Computed values

Task: estimate the r2SCAN+rVV10 result for a surface As atom (bonded to 3 Ga, and to Hf of the adsorbate; 0.3 Å below the adsorbate-free surface's top heavy atom; one of 2 alike) beside the adsorbed product of the step Hf(NMe2)4 → Hf(NMe2)3* + NMe2* on bare GaAs(110) surface (θ = 0.74 nm⁻²) (remark: the product may have lower forms).
Answer: As-Ga bond length (min) 2.40 Å, longest As–Ga bond 2.57 Å and r(As_surf–Hf_ads) 2.69 Å